Computed values

When K migration by the vacancy mechanism in Mo3Si [Pm-3n] (on Mo's site, paired with a vacancy of Mo, rich limits set by the pure elements or spontaneous vacancies, ignoring other compounds) is calculated with PBEsol on r2SCAN geometries (remark: the same calculation in r2SCAN missed its lab check; diffusion in real samples may be far faster), the activation energy of diffusion with equilibrium vacancies (Mo-rich) is 4.42 eV and the activation energy of diffusion with equilibrium vacancies (Si-rich) is 3.93 eV.
We ran r2SCAN+rVV10 on the reaction Si-C + CH3OH → Si-OCH3 + H-C of one molecule with one Si-C bond in amorphous SiC:H dielectric whose H atomic fraction is 42% (represented by Si40C44H60) (at one 1.89 Å bond picked for a low product, with the attacked Si bonded to 4 C, and the leaving C to 1 H and 3 Si at angles of 84°, 113° and 116° to the bond) (remark: this method missed its lab check on reaction energies; the glass is a bond-switching model) and found that its reaction energy (from the free gas and the empty glass, negative if favourable) is -1.73 eV.